According to r2SCAN+D3(BJ)-ATM, La4Zr3TiBi2Sb2 (C2) (remark: doubtful: it includes the strain energy of another functional's geometry) has a heat of formation of -0.82 eV atom⁻¹.
At the HSE06 level, KScTe2 (R-3m) shows a heat of formation of -1.46 eV atom⁻¹.
According to MACE-MPA-0+D3(BJ) (machine-learned potential), Bi1 Li1 O2 (P4/nmm, no. 129) has a heat of formation of -1.67 eV atom⁻¹.
According to LAK, Ga1 Se2 Ta2 (R-3m, no. 166) (remark: doubtful: it includes the strain energy of another functional's geometry) has a heat of formation of -0.38 eV atom⁻¹.
According to BEEF-vdW, Ga4 La3 Rh4 (Immm, no. 71) has a heat of formation of -0.79 eV atom⁻¹.
According to HSE06, TaPt4Al5 (P4/mmm) (remark: doubtful: it includes the strain energy of another functional's geometry) has a heat of formation of -0.95 eV atom⁻¹.
According to GGA-PBEsol, Cu7 Pd2 Sn3 (Imm2, no. 44) has a heat of formation of -0.14 eV atom⁻¹.
According to LAK, Ba2 Ga1 O1 Sr1 (P4/mmm, no. 123) has a heat of formation of -1.31 eV atom⁻¹.
At the LDA level, CaScAg2Ge2 (P-3m1) (remark: doubtful: it includes the strain energy of another functional's geometry) shows a heat of formation of -0.54 eV atom⁻¹.
At the GGA-PBEsol level, Eu1 Ga8 Sr1 (C2/m, no. 12) shows a heat of formation of -0.47 eV atom⁻¹.
According to HSE06, Ba3OS2 (P-3m1) (P3m1 order with 17% unlike pairs) has a heat of formation of -2.32 eV atom⁻¹.
At the r²SCAN level, B2 Pt2 Sr1 (Fddd, no. 70) shows a heat of formation of -0.60 eV atom⁻¹.
According to GGA-PBEsol, B2 Zr3 (P4/mbm, no. 127) has a heat of formation of -0.50 eV atom⁻¹.
According to rev-vdW-DF2, Pt1 Se3 Te1 V1 (C2/m, no. 12) has a heat of formation of -0.39 eV atom⁻¹.
According to HSE06, Ca3Nb2TiO9 (P-3m1) has a heat of formation of -2.93 eV atom⁻¹.
According to GGA-PBEsol, Ti2PSn (P63/mmc) has a heat of formation of -0.87 eV atom⁻¹.